DFT results

HSE12 predicts that CuCa₂S₃ (Immm) has a DOS near E_F (about ±0.2 eV) of 0.083 states/eV per atom.
DFT-LDA predicts that Zr6GaAl (P-6m2) has a DOS near E_F (about ±0.2 eV) of 0.875 states/eV per atom.
vdW-DF-cx predicts that Pd₂Ta (Immm) (-0.75% (100) biaxial strain) has a DOS near E_F (about ±0.2 eV) of 0.578 states/eV per atom, an average v_F of 5.186 10⁵ m/s, a strain energy of 1.975 meV per atom and a mean biaxial stress (tension positive) of -2.640 GPa.
DFT (PBEsol) predicts that Ag2CuAl (P4mm) has a DOS near E_F (about ±0.2 eV) of 0.258 states/eV per atom, an average v_F of 10.89 10⁵ m/s, a shear modulus (VRH average) of 36.64 GPa, a polycrystalline Young's modulus (Hill) of 100.2 GPa, an elastic modulus C11 of 146.1 GPa and an elastic modulus C12 of 112.8 GPa.